Computed values

dissociation of adsorbed SiF$_2$N(CH$_3$)$_2$ into adsorbed N(CH$_3$)$_2$ and SiF$_2$ on Si-terminated C49 TiSi$_2$(021) (lattice parameters a < c < b) / rev-vdW-DF2 (remark: this method missed its lab check) / activation energy (E$_a$) relative to the adsorbed reactant state 0.75 eV
elementary step SiBrCH$_3$* + * → CH$_3$* + SiBr* on Si-terminated TaSi$_2$(10-12) / r2SCAN+rVV10//rev-vdW-DF2 (remark: the same calculation in rev-vdW-DF2 missed its lab check; a lower path, on which other bonds change too, may exist) / activation energy (E$_a$) relative to the adsorbed reactant state 1.37 eV
reaction W((CH3)3CN)2(N(CH3)2)* → W((CH3)3CN)(N(CH3)2)* + (CH3)3CN* on Si-terminated tetragonal WSi2(112) / rev-vdW-DF2 (remark: this method missed its lab check) / activation energy (E$_a$) relative to the adsorbed reactant state 1.18 eV
Rh(CH$_2$CHCH$_2$)$_2$(CH$_2$CHCH)* → Rh(CH$_2$CHCH$_2$)$_2$* + CH$_2$CHCH* on Rh(211) / r2SCAN+rVV10//rev-vdW-DF2 (remark: the same calculation in rev-vdW-DF2 missed its lab check; the saddle is mainly another motion than the bond's breaking; the slab's lower magnetic state isn't used) / activation energy (E$_a$) relative to the adsorbed reactant state 0.17 eV